Simulation summary

At the TASK level, a two-dimensional structure of TaO2I (Cmcm) (1 layer) shows an electron effective mass of 0.33 electron masses.